Calculated properties

## h-BN, H$_{\mathrm{i}}$-V$_{\mathrm{B}}$ complex, at the measured lattice, charge 0, spin 1, about C2v symmetry, nucleus: H with 1 N at 1.02 Å, part of the defect, 1.96 Å from the atom with the most spin
DD-PBE0 on HSE06 geometries results
isotropic component of the ¹H hyperfine tensor: -8.49 MHz
T(¹H) (A∥ = A$_{iso}$ + 2T): 9.92 MHz
spin density integrated over the atom's Voronoi cell: 0.089 electrons

## polar Pca2_1 Hf$_{0.5}$Zr$_{0.5}$O$_2$(001) slab between the Ti faces of two TiN(111) electrodes shorted together, 8 cation planes thick, ordered alloy, rock-salt TiN strained to fit the film, abrupt single-domain model, polarization counted from cubic fluorite, with 1/6 O added for each outermost cation at its top interface
LDA on r²SCAN+rVV10 geometries results
remark: not checked against measurements; sensitive to spin; such voltages were far off in lab checks, mostly with the wrong sign
built-in potential at zero displacement field (top minus bottom electron barrier): 0.11 V

## aqueous HNO3, singlet, protonated at O; ligand, in any protonation state: nitrate
B3LYP-D4/C-PCM with 12 explicit outer waters results
remark: a structure keeps a stray imaginary mode; a species often fell apart among outer waters
average hydrogen-bond number ⟨N$_{HB}$⟩ (donor: solute, acceptor: outer waters): 1
average number of H-bonds accepted from outer-shell waters: 1

## HfO$_2$ (amorphous, 6.7 surface OH per nm²), N atom (bonded to N, and to Hf of the surface) of intact adsorbed N2O, adsorbate coverage of 0.84 per nm²
HSE06 ΔSCF on r²SCAN+rVV10 geometries results
remark: not checked against measurements; one small patch, and a learned potential made the glass; less sure, as electrons probably drifted into a level that the hole pulls down
N 1s CLS vs. N-bonded N in gas-phase N$_2$O: -1.68 eV

## wurtzite Al$_{0.75}$Sc$_{0.25}$N doped with Zn on 18.8% of cation sites and charge-compensated by vacancies on 6.25% of the N sites, cell relaxed to zero stress, single Al$_{27}$Sc$_{12}$Zn$_9$N$_{45}$ SQS, all units switched together via the layered hexagonal phase
r2SCAN meta-GGA results
remark: not checked against measurements
polarization switching barrier: 72.5 meV per formula unit
total energy change on polarization reversal with the dopant configuration frozen: -6.2 meV per formula unit

## a-InGaZnO$_4$ at a low density of 5.53 g/cm³, O atom (bonded to 2 In, 1 Ga and 1 Zn; to 1 In, 1 Ga and 1 Zn without the defect; 3.95 Å from the defect) at an O vacancy holding one H (charge -1; as H on metal; the missing O was bonded to 1 Ga and 2 Zn; nearest metals Ga at 1.8 Å, Zn at 2.1 Å, Zn at 2.6 Å, In at 2.9 Å and Ga at 3.1 Å)
HSE06 on r²SCAN geometries results
remark: such values missed their lab check; a learned potential made the glass; the structure isn't a minimum in HSE06; it may ionize in a larger cell; metals trap two of the electrons, and in HSE06 such forms are almost never as stable as charge +1; includes a lasting rearrangement of the glass
NQCC C_Q for ¹⁷O: 3.99 MHz

## clean TiN(100), reaction MoOF4 → MoF4* + O*, 1.16 nm² supercell
optB88-vdW//r²SCAN+rVV10 results
remark: not checked against measurements
adsorbed-product state energy with respect to the isolated reactants: -3.61 eV

## InP (F-43m), 3-layer microtwin on (111), both boundaries taken together
r2SCAN meta-GGA results
remark: not checked against measurements
planar fault energy: 18.8 mJ/m²
unrelaxed fault energy: 19.3 mJ/m²

## adsorbate-free Mo(110) surface, ordered monolayer of the alkyne C6H10 (R-C≡CH → RCC* + ½ H2, R = butyl), molecular coverage 3.58 nm⁻², 1 per periodic cell
r²SCAN+rVV10 on rev-vdW-DF2 geometries results
remark: not checked against measurements
ΔE$_{rxn}$ per molecule (vs uncoated surface + gas, negative if favourable): -4.01 eV
work function of the bare surface: 4.76 eV

## Si-doped polar orthorhombic (Pca2_1) HfO$_2$ with Si on 6.25% of cation sites, the dopants filling adjacent cation planes normal to the polar phase's c axis in turn, Hf$_{30}$Si$_2$O$_{64}$ cell at its equilibrium lattice parameters
HSE06 hybrid DFT results
remark: not checked against measurements
lattice constant a: 5.284 Å
b lattice parameter: 5.018 Å
unit-cell dimension along the c axis: 5.048 Å

## gas-phase EI fragmentation pathway Si$_2$H$_5$ + e⁻ → [SiH$_2$]⁺ + SiH$_3$ + 2e⁻
PBE0-D3(BJ)//ωB97X-D3(BJ) results
remark: not checked against measurements
reaction threshold energy from thermochemistry at 0 K: 11.53 eV

## interstitial hydrogen in amorphous In$_2$O$_3$
HSE06 (relaxed in HSE06) results
remark: a learned potential made the glass; not checked against measurements
σ(E$_m$,min) over sites, proton hop to another O, q = +1: 0.20 eV